Computed values

| compound | symmetry | theory | ħω_p [eV] | Fermi-surface rms average of v_F [×10⁵ m/s] | ρ_0λ product [×10⁻¹⁶ Ω m²] | min. plasma freq. [eV] | largest intraband plasma frequency [eV] | product of resistivity and electron mean free path along the most favourable axis [×10⁻¹⁶ Ω m²] |
|---|---|---|---|---|---|---|---|---|
| Mg7Zr | I4/mmm | r2SCAN meta-GGA | 3.63 | 5.07 | 20.3 | 3.09 | 3.87 | 18.0 |